[PBEsol] Fe2Pd8Sb [C2/m], (001) surface, 11.8 Å film: magnetization M = 0.74 μ_B/atom
[HSE06] monoclinic Ni2PtFe6 [C2/m], (100)-oriented surface, 10.5 Å film: magnetization M = 2.32 μ_B/atom
[r2SCAN] tetragonal IrMnHf2 [P4/mmm], (110)-oriented surface, 11.2 Å film: magnetization M = 0.35 μ_B/atom
[HSE03] tetragonal NiPd3PtFe5 [P4mm], (110)-oriented surface, 3.7 Å film: magnetization M = 1.94 μ_B/atom
[r2SCAN+D3(BJ)] monoclinic NpSeO5 [P21/m], freestanding sheet, 2 layers: magnetization M = 0.14 μ_B/atom
[LDA] FeIrPt6 [I4/mmm], (100) surface, 9.6 Å film: magnetization M = 0.54 μ_B/atom
[BLYP] Ti2WCo [Cmmm]: magnetization M = 0.01 μ_B/atom
[r2SCAN] monoclinic Mo2CrC2 [C2/m]: magnetization M = 0.41 μ_B/atom
[optPBE-vdW] rhombohedral Co4IrRu2 [R3m], (11-20)-oriented surface, 6.5 Å film: magnetization M = 0.87 μ_B/atom
[r2SCAN] MnPt8 [I4/mmm]: magnetization M = 0.58 μ_B/atom
[rev-vdW-DF2] monoclinic MoVS2TeSe [Pm]: magnetization M = 0.12 μ_B/atom
[r2SCAN] orthorhombic V3C [Pmmn], (100)-oriented surface, 8.3 Å film: magnetization M = 0.22 μ_B/atom
[WC] orthorhombic Cu4Pt2Co [Immm]: magnetization M = 0.29 μ_B/atom
[r2SCAN] orthorhombic Fe3Cr5 [Cmmm]: magnetization M = 0.87 μ_B/atom
[r2SCAN] monoclinic Ni4RuCo5Rh2 [Cm]: magnetization M = 1.29 μ_B/atom
[PBEsol] FeIr4Zn [P4/mmm] (remark: not the ground state): magnetization M = 0.32 μ_B/atom
[HSE06] SrMnNiGe2 [I-4m2], (100) surface, 8.3 Å film: magnetization M = 0.65 μ_B/atom
[r2SCAN] tetragonal PdMnYSi2 [I-4m2], (100)-oriented surface, 6.0 Å film: magnetization M = 0.82 μ_B/atom
[PBEsol] MnAl4 [I4/m], (110) surface, 4.4 Å film: magnetization M = 0.49 μ_B/atom
[r2SCAN+rVV10] quaternary Heusler SnCoFeTi, (110)-oriented surface, 8.5 Å film (remark: doubtful): magnetization M = 0.75 μ_B/atom
[PBEsol] trigonal TiHfWS6 [P312]: magnetization M = 0.12 μ_B/atom
[LDA] monoclinic V2ZrHfSe8 [C2/m], freestanding sheet, 2 layers: magnetization M = 0.18 μ_B/atom
[MVS] monoclinic VTiO4 [C2/m], (001)-oriented surface, 12.3 Å film: magnetization M = 0.17 μ_B/atom
[r2SCAN] tetragonal Ni2PtCo [P4mm]: magnetization M = 0.92 μ_B/atom
[PBEsol] FeSeO [P21/c], (010) surface, 10.3 Å film: magnetization M = 0.74 μ_B/atom
[PBEsol] tetragonal Ni2FeNb [I4/mmm], (100)-oriented surface, 5.4 Å film: magnetization M = 0.55 μ_B/atom
[r2SCAN] Cu2Ag2TeO6, (010)-oriented slab, about 9 Å thick (on the ordered crystal's own axes), with Cr for the outermost Cu: magnetization M = 0.27 μ_B/atom
[optB86b-vdW] rhombohedral NiPtF2 [R-3m]: magnetization M = 0.51 μ_B/atom
[PBEsol] FeIr2Rh [I4/mmm]: magnetization M = 0.71 μ_B/atom
[HSE06] tetragonal Ni2PtFe [I-4m2], (100)-oriented surface, 7.3 Å film: magnetization M = 1.36 μ_B/atom
[optB88-vdW] hexagonal Sn2MnY6 [P-62m], (10-10)-oriented surface, 20.9 Å film: magnetization M = 0.00 μ_B/atom
[WC] monoclinic CoCaBaN2 [C2/m]: magnetization M = 0.22 μ_B/atom